Calculated properties

## cubic BN (F-43m) with Be/(Be+B) = 6.25% (5.3×10²¹ cm⁻³), periodic charge-neutral doping, pristine r2SCAN lattice constants, SOC not included
TASK on r2SCAN geometries results
remark: the same calculation in HSE06 missed its lab check
computed change in the band gap on doping (between the host-like band edges): 0.026 eV

## 2H-MoSe2 (P63/mmc) with Re on 4.17% of the Mo sites (6.7×10²⁰ cm⁻³), bulk layered crystal, periodic array of neutral dopants, at the undoped r2SCAN+rVV10 lattice, no spin-orbit coupling
HSE06 on r2SCAN+rVV10 geometries results
remark: this method missed its lab check
computed change in the band gap on doping (between the host-like band edges): -0.001 eV

## Mg-doped SiGe (F-43m, 6.25% of Si sites substituted, 1.5×10²¹ cm⁻³), ordered alloy, neutral dopants in a periodic supercell, undoped r2SCAN lattice parameters, without SOC
LAK on r2SCAN geometries results
remark: the same calculation in HSE06 missed its lab check
computed change in the band gap on doping (between the host-like band edges): -0.305 eV

## C-doped AlAs (F-43m, 6.25% of As sites substituted, 1.4×10²¹ cm⁻³), periodic charge-neutral doping, pristine r2SCAN lattice constants, SOC not included
r2SCAN results
remark: the same calculation in HSE06 missed its lab check
computed change in the band gap on doping (between the host-like band edges): -0.096 eV

## tantalum-doped 2H-MoTe$_2$ (P63/mmc) at a doping level of 2.6×10²⁰ atoms/cm³ (2% Mo-site substitution), bulk layered structure, periodically repeated neutral impurities, r2SCAN+rVV10 lattice of the pure host, spin-orbit coupling not included
TASK on r2SCAN+rVV10 geometries results
remark: the same calculation in HSE06 missed its lab check
computed change in the band gap on doping (between the host-like band edges): -0.022 eV

## cubic SrTiO$_3$ (Pm-3m) with H/(H+O) = 4.17% (2.1×10²¹ cm⁻³), periodic charge-neutral doping, pristine r2SCAN lattice constants, SOC not included
r2SCAN results
remark: the same calculation in HSE06 missed its lab check
computed change in the band gap on doping (between the host-like band edges): 0.261 eV

## Y-substituted InGaZnO$_4$ (R3m, 11.1% of the Ga sublattice, 1.4×10²¹ cm⁻³), host crystal with unmixed Ga and Zn layers at its undoped r2SCAN lattice constants, regularly spaced neutral dopants, without spin-orbit effects
TASK on r2SCAN geometries results
remark: the same calculation in HSE06 missed its lab check
computed change in the band gap on doping (between the host-like band edges): 0.120 eV

## Cd-doped γ-InSe (space group R3m), 3.12% Cd on the In sublattice, 5.3×10²⁰ cm⁻³, bulk layered crystal, periodic neutral dopants, site beside 3 Se and 1 In (lower half of its layer, along z), undoped r2SCAN+rVV10 lattice, site symmetry 3m, no SOC
TASK on r2SCAN+rVV10 geometries results
remark: the same calculation in HSE06 missed its lab check; another form is close in energy, and other methods may prefer it
computed change in the band gap on doping (between the host-like band edges): -0.024 eV

## Br-substituted CdTe (F-43m, 6.25% Br occupancy on the Te site, 9.0×10²⁰ cm⁻³), periodic dopant array, charge state q = 0, cell fixed to the undoped r2SCAN+rVV10 lattice, no SOC
r2SCAN results
remark: the same calculation in HSE06 missed its lab check
computed change in the band gap on doping (between the host-like band edges): -0.086 eV

## anatase TiO$_2$:Ta (I41/amd) with Ta_Ti on 6.25% of Ti sites, 1.8×10²¹ cm⁻³, periodic charge-neutral doping, pristine r2SCAN lattice constants, SOC not included
r2SCAN results
remark: the same calculation in HSE06 missed its lab check
computed change in the band gap on doping (between the host-like band edges): 0.140 eV

## wurtzite CdSe (P63mc) with I on 1.39% of the Se sites (2.4×10²⁰ cm⁻³), periodic array of neutral dopants, at the undoped r2SCAN+rVV10 lattice, no spin-orbit coupling
r2SCAN results
remark: the same calculation in HSE06 missed its lab check
computed change in the band gap on doping (between the host-like band edges): 0.005 eV

## GaAlAs$_2$ (P-4m2) doped with carbon to 3.4×10²⁰ cm⁻³ (3.12% of the aluminum sites), ordered alloy, neutral dopants in a periodic supercell, undoped r2SCAN lattice parameters, without SOC
TASK on r2SCAN geometries results
remark: not checked against measurements
computed change in the band gap on doping (between the host-like band edges): -0.054 eV

## CdS:I (wurtzite, P6₃mc) with I replacing 1.39% of the S atoms (2.8×10²⁰ cm⁻³), periodic dopant array, charge state q = 0, cell fixed to the undoped r2SCAN+rVV10 lattice, no SOC
r2SCAN results
remark: the same calculation in HSE06 missed its lab check
computed change in the band gap on doping (between the host-like band edges): -0.001 eV

## C-doped BP (F-43m, 3.12% of B sites substituted, 1.3×10²¹ cm⁻³), periodic charge-neutral doping, pristine r2SCAN lattice constants, SOC not included
LAK on r2SCAN geometries results
remark: the same calculation in HSE06 missed its lab check
computed change in the band gap on doping (between the host-like band edges): -0.052 eV

## heavily Cd-doped 4H-SiC (P6_3mc) with 2.78% substitution on the C sublattice (1.3×10²¹ cm⁻³), uncharged dopants in a regular array, each on a hexagonal site next to 4 silicon atoms, r2SCAN lattice as before doping, 3m symmetry at the dopant, SOC ignored
HSE06 on r2SCAN geometries results
remark: not checked against measurements; another form is close in energy, and other methods may prefer it
computed change in the band gap on doping (between the host-like band edges): 0.265 eV